Calculated properties

orthorhombic CaMgPt2Ga4 [Amm2, #38] was studied in r²SCAN, where its plasma frequency equals 5.25 eV, its rms Fermi velocity equals 7.67 ×10⁵ m/s, its resistivity times mean free path equals 14.5 ×10⁻¹⁶ Ω m², its lowest plasma frequency equals 4.50 eV, its highest plasma frequency equals 5.98 eV and its resistivity times mean free path along best axis equals 11.3 ×10⁻¹⁶ Ω m². Within r²SCAN, La3Rh2Ga2 [Pbcm] is found to have a plasma frequency of 1.97 eV, a rms Fermi velocity of 2.73 ×10⁵ m/s, a resistivity times mean free path of 38.4 ×10⁻¹⁶ Ω m², a lowest plasma frequency of 1.46 eV, a highest plasma frequency of 2.63 eV and a resistivity times mean free path along best axis of 23.7 ×10⁻¹⁶ Ω m². HfZrB4 [P6/mmm] was studied in r²SCAN, where its plasma frequency equals 4.63 eV, its rms Fermi velocity equals 9.83 ×10⁵ m/s, its resistivity times mean free path equals 23.1 ×10⁻¹⁶ Ω m², its lowest plasma frequency equals 4.32 eV, its highest plasma frequency equals 4.77 eV and its resistivity times mean free path along best axis equals 21.6 ×10⁻¹⁶ Ω m². Within r²SCAN, tau-manganese aluminum is found to have a plasma frequency of 4.14 eV, a rms Fermi velocity of 5.04 ×10⁵ m/s, a resistivity times mean free path of 15.3 ×10⁻¹⁶ Ω m², a lowest plasma frequency of 3.30 eV, a highest plasma frequency of 5.44 eV and a resistivity times mean free path along best axis of 9.35 ×10⁻¹⁶ Ω m². tetragonal Pd4Pt5Al4 [I4/m, #87] was studied in r²SCAN, where its plasma frequency equals 3.92 eV, its rms Fermi velocity equals 4.88 ×10⁵ m/s, its resistivity times mean free path equals 17.8 ×10⁻¹⁶ Ω m², its lowest plasma frequency equals 3.49 eV, its highest plasma frequency equals 4.12 eV and its resistivity times mean free path along best axis equals 17.3 ×10⁻¹⁶ Ω m². Within r²SCAN, hexagonal Zr3Ir2PdZn3 [P-62m, #189] is found to have a plasma frequency of 3.92 eV, a rms Fermi velocity of 3.99 ×10⁵ m/s, a resistivity times mean free path of 13.7 ×10⁻¹⁶ Ω m², a lowest plasma frequency of 3.22 eV, a highest plasma frequency of 5.04 eV and a resistivity times mean free path along best axis of 8.65 ×10⁻¹⁶ Ω m². Within r²SCAN, orthorhombic HfNb2Ga [Cmcm, #63] is found to have a plasma frequency of 4.31 eV, a rms Fermi velocity of 4.06 ×10⁵ m/s, a resistivity times mean free path of 11.8 ×10⁻¹⁶ Ω m², a lowest plasma frequency of 3.10 eV, a highest plasma frequency of 5.37 eV and a resistivity times mean free path along best axis of 7.77 ×10⁻¹⁶ Ω m². Within r²SCAN, orthorhombic Ca3PdN [Pmma, #51] is found to have a plasma frequency of 2.71 eV, a rms Fermi velocity of 4.72 ×10⁵ m/s, a resistivity times mean free path of 34.1 ×10⁻¹⁶ Ω m², a lowest plasma frequency of 1.56 eV, a highest plasma frequency of 3.23 eV and a resistivity times mean free path along best axis of 22.9 ×10⁻¹⁶ Ω m². Within r²SCAN, Y2Pt2Ag [P4/mbm] is found to have a plasma frequency of 3.93 eV, a rms Fermi velocity of 4.91 ×10⁵ m/s, a resistivity times mean free path of 17.2 ×10⁻¹⁶ Ω m², a lowest plasma frequency of 3.69 eV, a highest plasma frequency of 4.37 eV and a resistivity times mean free path along best axis of 13.7 ×10⁻¹⁶ Ω m². Within r²SCAN, tetragonal CrRuIr6 [P4/mmm, #123] is found to have a plasma frequency of 6.44 eV, a rms Fermi velocity of 5.36 ×10⁵ m/s, a resistivity times mean free path of 6.97 ×10⁻¹⁶ Ω m², a lowest plasma frequency of 6.03 eV, a highest plasma frequency of 6.63 eV and a resistivity times mean free path along best axis of 6.71 ×10⁻¹⁶ Ω m². Within r²SCAN, tetragonal MnCuAu [I4mm, #107] is found to have a plasma frequency of 6.63 eV, a rms Fermi velocity of 9.67 ×10⁵ m/s, a resistivity times mean free path of 11.5 ×10⁻¹⁶ Ω m², a lowest plasma frequency of 6.28 eV, a highest plasma frequency of 6.80 eV and a resistivity times mean free path along best axis of 10.5 ×10⁻¹⁶ Ω m². monoclinic Sc6GeP2Te3 [C2/m, #12] was studied in r²SCAN, where its plasma frequency equals 3.27 eV, its rms Fermi velocity equals 4.96 ×10⁵ m/s, its resistivity times mean free path equals 23.7 ×10⁻¹⁶ Ω m², its lowest plasma frequency equals 2.17 eV, its highest plasma frequency equals 3.84 eV and its resistivity times mean free path along best axis equals 17.3 ×10⁻¹⁶ Ω m².